## Ruddlesden-Popper Ba2ZrO4 (space group I4/mmm), +1.5% shear strain between [001] and [100]
vdW-DF2 results
E_strain: 0.570 meV per atom
shear stress: 0.682 GPa

## β-lithium orthotantalate, -2% uniaxial deformation along [100]
MACE-MPA-0 (machine-learned potential) results
E_strain: 1.171 meV per atom
longitudinal stress in uniaxial tension (+) or compression (−): -1.950 GPa

## PtAuAg10 (space group Cm), +1.6% uniaxial strain along [010]
PET-MAD-S 1.6 (machine-learned potential) results
E_strain: 1.609 meV per atom
longitudinal stress in uniaxial tension (+) or compression (−): 1.881 GPa

## La2AsN (space group P4/mmm), +2.4% uniaxial strain along [110]
DFT (r2SCAN) results
E_strain: 6.652 meV per atom
longitudinal stress in uniaxial tension (+) or compression (−): 3.506 GPa